DFT results

With mBEEF, we obtain for Si3CSn2 (Imm2, No. 44) (+1.5% biaxial strain in the (100) plane) a density of states within about 0.2 eV of the Fermi level of 0.142 states/eV per atom.